Simulation summary

Q: What does transition-state theory on ωB97M-V//PBE0-D3(BJ) give for the gas-phase reaction Zr(OMe)4 + HF → ZrF(OMe)3 + MeOH (remark: not checked against measurements; the reactants first form a complex; the barrier from the reactants' complex may be much higher)?
A: The log10(k_obs/s⁻¹) under pseudo-first-order conditions, 100 Pa co-reactant, 400 °C is 6.5.

Q: What does ωB97X-D3(BJ) give for gaseous GaH2(OEt)⁻ (doublet, anion of: ethoxodihydridogallium)?
A: The spin population on the ethoxido ligand from Hirshfeld analysis is 0.09.

Q: What does HSE06-D3(BJ) on r2SCAN+rVV10 geometries give for one H2 molecule on free-standing pristine hexagonal bilayer SiO2 (remark: r2SCAN+rVV10 missed its lab check on the few such cases measured; partly strain, at r2SCAN+rVV10's lattice constant)?
A: The relative energy of the membrane-crossing TS (free gas + sheet = 0) is 0.185 eV, the permeation barrier from the physisorbed state is 0.247 eV and the barrier from the energy minimum inside the pore to the highest point along the translocation pathway is 0.277 eV.

Task: estimate the harmonic transition-state theory on r2SCAN+rVV10//rev-vdW-DF2 result for the reaction Mo(C6H6)2* → Mo(C6H6)* + C6H6* on Si-terminated Mo3Si(110) (remark: the same calculation in rev-vdW-DF2 missed its lab check on barriers; the path may rise further; only an estimate, as no saddle converged).
Answer: log10 of the forward rate constant in s⁻¹ at 200 °C -10.8, log10 of the forward rate constant in s⁻¹ at 300 °C -6.5, log10 of the forward rate constant in s⁻¹ at 400 °C -3.5, log10(k_rev/s⁻¹) at 300 °C, per site at unit coverages -27.0 and base-10 logarithm of the reactive sticking coefficient at 300 °C -13.6

Q: What does r²SCAN give for a Ga atom (bonded to 4 O; 2.69 Å from the defect) at an O vacancy holding one H (charge -1; as H on metal; the missing O was bonded to 1 In, 1 Ga and 1 Zn; nearest metals Zn at 1.6 Å, In at 2.0 Å, Ga at 2.5 Å, Zn at 3.1 Å and Zn at 3.5 Å) in a-InGaZnO4 obtained at a quenching rate of 270 K ps⁻¹ (remark: not checked against measurements; a learned potential made the glass; it may ionize in a larger cell; metals trap two of the electrons, and in HSE06 such forms are almost never as stable as charge +1; includes a lasting rearrangement of the glass; without the cell's charged background, about 0.2 eV higher per unit of positive charge; with the core hole its sign may differ)?
A: The initial-state Ga 1s core-level binding energy shift relative to the Ga average in the defect-free film is -0.13 eV and the Ga 1s BE shift (initial state only, same atom, defective minus pristine) is 0.12 eV.

Task: estimate the r2SCAN-D4//ωB97X-D3(BJ) result for the gas-phase reaction MoF6 + cyclo[CH2SiH2CH2SiH2] → Mo(CH2SiH2CH2SiH2F)F5 (second reactant: a molecular model of a carbosilane ring of two Si; surface modeled: a low-k organosilicate) (remark: not checked against measurements).
Answer: activation enthalpy ΔH‡ at 298 K for the singlet pathway from isolated reactants 123.8 kJ/mol

Task: estimate the a collision-limit estimate on ωB97M(2)//PBE0-D3(BJ) result for the gas-phase reaction Fe(CO)4(NMe3) → Fe(CO)4 + NMe3 (remark: not checked against measurements; far from the other functionals; a ground state's spin is unsure).
Answer: upper bound on log10(k∞/s⁻¹) at 200 °C -1.4, upper bound on log10(k∞/s⁻¹) at 300 °C 2.4 and upper bound on log10(k∞/s⁻¹) at 400 °C 5.1

Task: estimate the HSE06 (relaxed in HSE06) result for an interstitial N2 molecule in 4:2:3 amorphous In-Ga-Zn oxide (ratio In:Ga:Zn) (at a site beside a void where it rests at charge 0 as an N2 molecule, with N bonded to Zn at 2.23 Å, and N bonded to Zn at 2.36 Å, Fermi level at the conduction band minimum, against N2 gas) (remark: a learned potential made the glass; not checked against measurements; without dispersion; one site in one model).
Answer: formation energy in charge state 0 1.79 eV